When adsorbed atomic O on bare Ru(0001) (coverage 0.99 per nm²) is calculated with r2SCAN on r2SCAN+rVV10 geometries, the work function after adsorption is 5.09 eV.